DFT results

## chalcopyrite silver indium sulfide
TASK results
calculated E_g^dir − E_g (TASK): 0.00 eV

## Cs2SiSe3 in C2/m, #12
r2SCAN+rVV10 results
G: 7 GPa
modulus of elasticity in tension: 19 GPa

## clinosafflorite (cobalt diarsenide)
DFT (r2SCAN) results
density ρ: 7.54 g/cm³
E_coh: 3.77 eV/atom
measured: density = 7.477 g/cm³ (Co-safflorite, monoclinic, 299 K, X-ray cell volume)

## V8O in P4_2/mnm, #136, temperature: 300, mass of: O, mass: 157.0
Boltzmann equation in r2SCAN, with O's mass set to 157 results
remark: without scattering by electrons; metallic, and in good metals electrons carry most of the heat; the lattice part leaves out scattering by electrons, so may be too high
phonon thermal conductivity along the b axis at room temperature from r²SCAN Boltzmann transport calculations with the mass of one atomic species modified: 14.03 W/(m·K)
κ_L along c at room temperature (r2SCAN BTE, mass of one atomic species changed): 27.23 W/(m·K)